{"compound": "monoclinic hafnium(IV) oxide", "space_group": "P2_1/c", "system": "titanium at an interstitial site, spin-polarized, total moment 1 μB at charge state -1 and 0 μB at charge state -2", "method": "r2SCAN + one-dimensional multiphonon theory with HSE06 coupling", "remark": "one charge would lose its carrier to a band; such values missed their lab check badly, and real capture can be far faster", "electron capture cross section by direct multiphonon emission at room temperature for the defect in charge state -1 [cm²]": 7.8e-20}
{"compound": "CH3CHC(O)CHCCHC adsorbed on Ru(0001)", "method": "optB88-vdW//rev-vdW-DF2", "remark": "the same calculation in rev-vdW-DF2 missed its lab check", "formation energy referenced to gas-phase CH4, H2O and H2 [eV]": 5.92}